formula & system & theory & CBM depth below vacuum [eV] \\
\hline
zinc dichloride & free-standing 2D crystal & HSEsol & 2.6 \\
Sn$_2$SeTe & free-standing 2D crystal, +1% biaxial strain in its plane & vdW-DF3-opt2 & 3.6 \\
chromium(III) oxychloride & free-standing 2D crystal, -0.5% uniaxial strain in its plane, at right angles to a shortest lattice vector & HSE06 & 4.2 \\
titanium(IV) sulfide & free-standing 2D crystal & r2SCAN & 5.7 \\